Calculated properties

Calculations on FrPd2Sb (#59) with r²SCAN+rVV10 yield a position of the reflectivity dip of 520 nm and a dip reflectance of 33 %.
Calculations on AgNiP2Sr2 (#187) with r2SCAN meta-GGA yield a position of the reflectivity dip of 690 nm and a dip reflectance of 24 %.